Computed values

[r2SCAN meta-GGA] V₃AsN (Cmcm): ε_2^inter(0.5 eV) = 77, ε_2^inter(0.75 eV) = 50, ε_2^inter(1 eV) = 39, ε_2^inter(1.25 eV) = 31, ε_2^inter(1.5 eV) = 29, ε_2^inter(2 eV) = 24
[r2SCAN meta-GGA] CoNi₄Ga₅ (P4/mmm): ε_2^inter(3 eV) = 8.4, ε_2^inter(5 eV) = 8.7
[r2SCAN meta-GGA] Sr₄TlSn₃ (Pmm2): ε_2^inter(0.5 eV) = 7.6, ε_2^inter(0.75 eV) = 9.1, ε_2^inter(1 eV) = 7.4, ε_2^inter(1.25 eV) = 8.8, ε_2^inter(1.5 eV) = 10, ε_2^inter(2 eV) = 16
[r2SCAN meta-GGA] Mg₂Rh₂Al (P4/mbm): ε_2^inter(3 eV) = 15, ε_2^inter(5 eV) = 7.7
[r2SCAN meta-GGA] La₃Mg₂Ag₃In (Amm2): ε_2^inter(0.5 eV) = 75, ε_2^inter(0.75 eV) = 48, ε_2^inter(1 eV) = 36, ε_2^inter(1.25 eV) = 27, ε_2^inter(1.5 eV) = 24, ε_2^inter(2 eV) = 18
[r2SCAN meta-GGA] Ca₈CuIn₂ (C2/m): ε_2^inter(0.5 eV) = 50, ε_2^inter(0.75 eV) = 40, ε_2^inter(1 eV) = 31, ε_2^inter(1.25 eV) = 25, ε_2^inter(1.5 eV) = 19, ε_2^inter(2 eV) = 10
[r2SCAN meta-GGA] SrMg₂Si (P4/nmm): ε_2^inter(0.5 eV) = 7.9, ε_2^inter(0.75 eV) = 15, ε_2^inter(1 eV) = 13, ε_2^inter(1.25 eV) = 15, ε_2^inter(1.5 eV) = 13, ε_2^inter(2 eV) = 26
[r2SCAN meta-GGA] Ti₄TaRh₅ (P4/mmm): ε_2^inter(3 eV) = 20, ε_2^inter(5 eV) = 13
[r²SCAN+rVV10] Ca2RuGa (R3m): ε_2^inter(0.5 eV) = 45, ε_2^inter(0.75 eV) = 27, ε_2^inter(1 eV) = 16, ε_2^inter(1.25 eV) = 14, ε_2^inter(1.5 eV) = 24, ε_2^inter(2 eV) = 17
[r2SCAN meta-GGA] Ni₁₂GaAs₃ (P4/mmm): ε_2^inter(0.5 eV) = 37, ε_2^inter(0.75 eV) = 32, ε_2^inter(1 eV) = 39, ε_2^inter(1.25 eV) = 65, ε_2^inter(1.5 eV) = 62, ε_2^inter(2 eV) = 24
[r2SCAN meta-GGA] Zr₆ON (R32): ε_2^inter(0.5 eV) = 52, ε_2^inter(0.75 eV) = 42, ε_2^inter(1 eV) = 34, ε_2^inter(1.25 eV) = 30, ε_2^inter(1.5 eV) = 26, ε_2^inter(2 eV) = 21
[r2SCAN meta-GGA] SrScB12 (P4/mmm): ε_2^inter(3 eV) = 6.5, ε_2^inter(5 eV) = 8.4